Computed values

Calculations on kesterite Cu2ZnSnSe4 (I-4) with SG4 yield a formation energy of -0.35 eV atom⁻¹. In experiments on Cu2ZnSnSe4 (I-4), the formation enthalpy is -391.91 kJ/mol (298 K, calorimetry from elements).